Calculated properties

Formula	Theory	Remark	Unrelaxed work of separation [J/m²]	Spacing [Å]	Work function of the contact [eV]	Change of vacuum level on adding the sheet [eV]
1L ZrS3 contacted by As(0001)	r²SCAN+rVV10	-	0.282	3.348	4.291	0.497
1L BiOBr contacted by ZrSiSe	r²SCAN+rVV10	-	0.225	3.424	4.906	-0.028
1L SnS contacted by Mo(100)	r²SCAN+rVV10	the sheet didn't stay whole	4.545	1.831	3.906	0.787
monolayer MoS2 on HfSiS	r²SCAN+rVV10	-	0.298	3.301	4.785	0.126